DFT-r2SCAN predicts that a (100)-oriented surface of titanium mononitride (TiN) (top layer TiN, then TiN) has an outward displacement of the outermost Ti atoms relative to the slab centre of -0.12 Å and an outward displacement of the outermost N atoms relative to the slab centre of 0.05 Å. r2SCAN+rVV10 gives the (100) surface of BiAsTe3 (P21/m) (ending in Te over AsTe) an outward displacement of the outermost Te atoms relative to the slab centre of 0.01 Å. DFT-r2SCAN gives half-Heusler TiCoAs(100) (No. 216) (top layer a half layer of Co, then TiAs) an outward displacement of the outermost Co atoms relative to the slab centre of -0.25 Å. r2SCAN+U gives a (110)-oriented surface of Na2VO(P2O7) (No. 14) (top layer O, then O and O) an outward displacement of the outermost O atoms relative to the slab centre of 0.68 Å. DFT-r2SCAN predicts that monoclinic Y4Al2O9(011) (top layer O, then O and Al) has an outward displacement of the outermost O atoms relative to the slab centre of -0.17 Å. DFT-r2SCAN gives Mn2Ga2Ge(100) (No. 12) (top layer a half layer of Ge, then MnGa) an outward displacement of the outermost Ge atoms relative to the slab centre of -0.14 Å. DFT-r2SCAN gives B2 HoAu(100) (top layer a half layer of Au, then Ho) an outward displacement of the outermost Au atoms relative to the slab centre of -0.28 Å. r2SCAN+rVV10 predicts that ottemannite ditin trisulfide(101) (top layer Sn, then a half layer of S and 2 S) has an outward displacement of the outermost Sn atoms relative to the slab centre of -0.14 Å. DFT-r2SCAN predicts that MnNiP(10-10) (No. 189) (top layer Mn, then P) has an outward displacement of the outermost Mn atoms relative to the slab centre of 0.01 Å. DFT-r2SCAN gives FeTi4S8(11-1) (No. 12) (top layer 2 S, then 2 Ti) an outward displacement of the outermost S atoms relative to the slab centre of 0.13 Å. r2SCAN+U gives ZnMnSiO4(110) (No. 63) (top layer a half layer of Mn, then 3 O) an outward displacement of the outermost Mn atoms relative to the slab centre of -0.61 Å. DFT-r2SCAN gives NdCr4Al8(110) (No. 139) (top layer a half layer of Cr, then 2 Al) an outward displacement of the outermost Cr atoms relative to the slab centre of -0.12 Å. r2SCAN+rVV10 predicts that Cs(NH3)OH(011) (No. 14) (top layer H, then 2 H (out of 3 H), H (out of 3 H) and NO) has an outward displacement of the outermost H atoms relative to the slab centre of 0.02 Å. DFT-r2SCAN predicts that LaScSi(001) (No. 139) (top layer La, then Si) has an outward displacement of the outermost La atoms relative to the slab centre of -0.10 Å. DFT-r2SCAN predicts that the (100) surface of Rh5Al6 (Immm) (ending in Rh5Al6 over Rh5Al6) has an outward displacement of the outermost Rh atoms relative to the slab centre of -0.09 Å. DFT-r2SCAN predicts that Pd3B(0001) (No. 182) (top layer a half layer of B, then 3 Pd) has an outward displacement of the outermost B atoms relative to the slab centre of -2.23 Å.